First-principles data

DFT (PBE) gives orthorhombic Ta3O7F [#65] a volume per atom of 12.4 A^3/atom.
HSE06@PBE gives rhombohedral SnPbO2 [#160] (-3% biaxial strain in the (0001) plane) a calculated band gap E_g of 1.70 eV.
PET-MAD-S 1.6 (machine-learned potential) predicts that orthorhombic SbGaAlP3 [#44] has a formation enthalpy of -0.13 eV atom⁻¹.
PET-OMAD-S (machine-learned potential) gives orthorhombic Sn8AuPd [#21] (+1% biaxial strain in the (001) plane) a total energy per atom referenced to zero strain of 1.358 meV atom⁻¹ and an average of the two in-plane principal stresses (tension taken as positive) of 0.887 GPa.